First-principles data

Compound & Symmetry & Case & Method & Substitution energy E$_{sub}$ [eV] \\
\hline
C15 HfV$_2$ & Fd$\bar{3}$m & $\mathrm{Ti_{V}}$ defect, 1/16 substitution & PBE & 0.31 \\